[r²SCAN] tetragonal NbMoW2Ru4Co8 in I4mm, 5 GPa: density of states within about 0.4 eV of the Fermi level = 0.765 states/eV per atom
[GGA-PBEsol] trigonal CsLiCdF6 in P-31c (remark: doubtful: two programs disagree under PBEsol): density of states within about 0.4 eV of the Fermi level = 0.706 states/eV per atom
[r2SCAN+D3(BJ)] monoclinic AuSn2Sb3 in Cm, Cm-type ordering: density of states within about 0.4 eV of the Fermi level = 0.254 states/eV per atom
[vdW-DF] orthorhombic TaNb3Pt8 in Immm: density of states within about 0.4 eV of the Fermi level = 0.473 states/eV per atom
[optB88-vdW] tetragonal MnPt9Au2 in P4/mmm, -1.5% isotropic strain within the (100) plane: density of states within about 0.4 eV of the Fermi level = 0.933 states/eV per atom, spin polarisation near the Fermi level = 7.29 %, largest spin moment on one atom = 3.618 μB
[optPBE-vdW] monoclinic BaAgNiAl5 in C2/m, uniaxial [010] strain of -0.75%: density of states within about 0.4 eV of the Fermi level = 0.328 states/eV per atom
[HSE06+D3(BJ)] triclinic C10H6Br2AgAt4N2 in P-1, 1 GPa (remark: doubtful: the average over energy may be far from the value at the Fermi level itself, and can even change the other way): density of states within about 0.4 eV of the Fermi level = 0.121 states/eV per atom
[rev-vdW-DF2] Zr4S2Se5Te in P3m1, -1.5% biaxial strain in the (0001) plane: density of states within about 0.4 eV of the Fermi level = 0.213 states/eV per atom, energy relative to the unstrained cell = 4.250 meV/atom, mean in-plane stress, positive in tension = -1.879 GPa
[r²SCAN] Pd6NiAu in P4/mmm, spins alternating (100) planes: density of states within about 0.4 eV of the Fermi level = 1.272 states/eV per atom, largest spin moment on one atom = 1.101 μB, energy relative to the ferromagnetic start = 93.02 meV per Ni atom
[r²SCAN] tetragonal ZrMn2Al5 in I4/mmm: density of states within about 0.4 eV of the Fermi level = 0.384 states/eV per atom, largest spin moment on one atom = 2.971 μB
[r2SCAN+SOC] rhombohedral PdPt3Se8 in R-3, +2.4% biaxial strain in (0001), no Poisson relaxation: density of states within about 0.4 eV of the Fermi level = 0.634 states/eV per atom
[GGA-PBEsol] Ag3Cu3Pt in Cmcm, +0.5% biaxial strain in the (100) plane: density of states within about 0.4 eV of the Fermi level = 0.301 states/eV per atom, energy relative to the unstrained cell = 0.409 meV/atom, mean in-plane stress, positive in tension = 0.868 GPa
[r²SCAN] Mn4Pd8MgGaBi2 in C2/m: density of states within about 0.4 eV of the Fermi level = 0.360 states/eV per atom, spin polarisation near the Fermi level = -10.84 %, shear modulus (Hill average) = 25.05 GPa, Young's modulus (Hill average) = 69.97 GPa, largest spin moment on one atom = 4.297 μB, Poisson's ratio (Hill average) = 0.397
[HSE] Ba7Ga3O2 in Cmmm: density of states within about 0.4 eV of the Fermi level = 0.520 states/eV per atom
[rev-vdW-DF2] trigonal Nb3MoSe2Te6 in P3m1, ε = -1.5% along [1-100], all other strain components zero: density of states within about 0.4 eV of the Fermi level = 0.691 states/eV per atom, energy relative to the unstrained cell = 2.019 meV/atom, uniaxial stress, positive in tension = -1.482 GPa
[TASK] Mg2Cu3Si-type Mn2Co3Ge: density of states within about 0.4 eV of the Fermi level = 0.575 states/eV per atom, spin polarisation near the Fermi level = -50.83 %, largest spin moment on one atom = 4.023 μB
[LAK] tetragonal ScTiRu6B in P42/mmc: density of states within about 0.4 eV of the Fermi level = 1.038 states/eV per atom
[HSE12+SOC] tetragonal La12Zn3Al in P4/mmm: density of states within about 0.4 eV of the Fermi level = 0.939 states/eV per atom
[PBEsol+SOC] tetragonal Y6Cu4AgAu in I4/mmm: density of states within about 0.4 eV of the Fermi level = 0.726 states/eV per atom
[r²SCAN] orthorhombic TaTiIr10 in Pmmm, +2% isotropic strain within the (001) plane: density of states within about 0.4 eV of the Fermi level = 0.737 states/eV per atom, energy relative to the unstrained cell = 19.64 meV/atom, mean in-plane stress, positive in tension = 10.55 GPa
[HSE] tetragonal MgCdSc3Ag in I4/mmm, -1% isotropic strain within the (110) plane: density of states within about 0.4 eV of the Fermi level = 0.588 states/eV per atom, energy relative to the unstrained cell = 1.546 meV/atom, mean in-plane stress, positive in tension = -1.063 GPa
[r²SCAN] orthorhombic Fe2Pd6Au in Fmmm, ferromagnetic (100) planes stacked antiferromagnetically: density of states within about 0.4 eV of the Fermi level = 0.731 states/eV per atom, largest spin moment on one atom = 3.432 μB
[rev-vdW-DF2] triclinic HfPtTe4 in P1: density of states within about 0.4 eV of the Fermi level = 0.308 states/eV per atom
[GGA-PBEsol] trigonal Sr3Cu2Zn2As4 in P-3m1, -1.2% isotropic strain within the (0001) plane: density of states within about 0.4 eV of the Fermi level = 0.118 states/eV per atom, energy relative to the unstrained cell = 3.225 meV/atom, mean in-plane stress, positive in tension = -1.841 GPa